At the r2SCAN+rVV10 level, one adsorbed Sb atom on an Ag(111) substrate shows a shortest distance to an Ag atom at the transition state of the lowest-barrier hop of 2.65 Å, a h_TS of the easiest hop (zero at the clean surface's outermost atom) of 2.03 Å, a Bader charge in the transition state (TS) of the easiest hop of 0.03 e and an absolute Hirshfeld spin moment of the adatom at the saddle point of the easiest hop of 0.00 μ_B.